formula	symmetry	functional	static dielectric constant
LiTlHfTe3	Cmcm	r²SCAN	45.7